Q: What does DFT (r2SCAN) give for Co₃CrHf₂ (R-3m)?
A: The real part of the relative permittivity at 633 nm is -0.85 and the ε″(633 nm) is 32.

Q: What does DFT (r2SCAN) give for CaPd₂Si₂ (I4/mmm)?
A: The real part of the relative permittivity at 633 nm is -10 and the ε″(633 nm) is 11.

Task: estimate the DFT (r2SCAN) result for NiPd₂Zn (I4/mmm).
Answer: real part of the relative permittivity at 633 nm -5.3 and ε″(633 nm) 29

Task: estimate the DFT (r2SCAN) result for Ca2Rh3Ga5 (Ibam).
Answer: real part of the relative permittivity at 633 nm -3.9 and ε″(633 nm) 18

Q: What does DFT (r2SCAN) give for CoHfMgRh (F-43m)?
A: The real part of the relative permittivity at 633 nm is 1.3 and the ε″(633 nm) is 21.

Task: estimate the DFT (r2SCAN) result for CuIr₄La₂Si₃ (P-4m2).
Answer: real part of the relative permittivity at 633 nm 0.94 and ε″(633 nm) 21

Task: estimate the DFT (r2SCAN) result for ThRu3C (Pm-3m).
Answer: real part of the relative permittivity at 633 nm 10 and ε″(633 nm) 17

Task: estimate the DFT (r2SCAN) result for B₄Ir₃Ru₂Y₂ (Fmmm).
Answer: real part of the relative permittivity at 633 nm 6.9 and ε″(633 nm) 18

Task: estimate the DFT (r2SCAN) result for Au₅Zn₃ (P4/mmm).
Answer: real part of the relative permittivity at 633 nm -19 and ε″(633 nm) 7.4

Task: estimate the DFT (r2SCAN) result for Au₂Ca₃Zn₉ (Immm).
Answer: real part of the relative permittivity at 633 nm -14 and ε″(633 nm) 15

Q: What does DFT (r2SCAN) give for Au₃Mg₂Y₃ (P6₃/mcm)?
A: The real part of the relative permittivity at 633 nm is -9.8 and the ε″(633 nm) is 18.

Q: What does DFT (r2SCAN) give for AgAu₂Zn₃ (Cmmm)?
A: The real part of the relative permittivity at 633 nm is -14 and the ε″(633 nm) is 9.5.

Task: estimate the DFT (r2SCAN) result for FeGaTi₂ (P4/mmm).
Answer: real part of the relative permittivity at 633 nm 4.9 and ε″(633 nm) 23

Task: estimate the DFT (r2SCAN) result for InScZr₂ (P4/mmm).
Answer: real part of the relative permittivity at 633 nm -10 and ε″(633 nm) 20

Q: What does DFT (r2SCAN) give for Mg₄Zn (I4/m)?
A: The real part of the relative permittivity at 633 nm is -33 and the ε″(633 nm) is 11.

Task: estimate the DFT (r2SCAN) result for Ga₂LaMg₃ (C2/m).
Answer: real part of the relative permittivity at 633 nm -2.2 and ε″(633 nm) 26

Q: What does DFT (r2SCAN) give for Au₂Ca₅Pt (Pbam)?
A: The real part of the relative permittivity at 633 nm is -9.9 and the ε″(633 nm) is 12.

Task: estimate the DFT (r2SCAN) result for HfTi4N6 (Cmcm).
Answer: real part of the relative permittivity at 633 nm 5.4 and ε″(633 nm) 2.5

Task: estimate the DFT (r2SCAN) result for Hf2Cu2Al3 (Cmcm).
Answer: real part of the relative permittivity at 633 nm 0.12 and ε″(633 nm) 25

Task: estimate the DFT (r2SCAN) result for Ag₃Au₈Sr (R3m).
Answer: real part of the relative permittivity at 633 nm -11 and ε″(633 nm) 10

Q: What does DFT (r2SCAN) give for B₂Hf₂Mo (Immm)?
A: The real part of the relative permittivity at 633 nm is -1.0 and the ε″(633 nm) is 20.

Q: What does DFT (r2SCAN) give for NbTaW (Fmm2)?
A: The real part of the relative permittivity at 633 nm is -1.6 and the ε″(633 nm) is 21.

Q: What does DFT (r2SCAN) give for Sc3Ag2Sn4 (C2/m)?
A: The real part of the relative permittivity at 633 nm is 1.8 and the ε″(633 nm) is 23.

Q: What does DFT (r2SCAN) give for BaMgIn (P4/nmm)?
A: The real part of the relative permittivity at 633 nm is 0.28 and the ε″(633 nm) is 17.